First-principles data

DFT (r2SCAN) run on monoclinic Ti5Nb2 in C2/c, no. 15 finished: density ρ = 5.74 g/cm3, energy relative to the most stable decomposition products = 76 meV/atom, cohesive energy (E_coh) = 5.09 eV atom⁻¹, N(E_F) = 0.96 per eV per atom
r2SCAN+rVV10 run on Pnnm RuP2(010) on I-42d CuGaSe2(103) finished: ideal work of separation = 1.07 J/m2, smallest cross-interface atomic separation = 2.17 Å, interfacial dipole = -0.0345 eV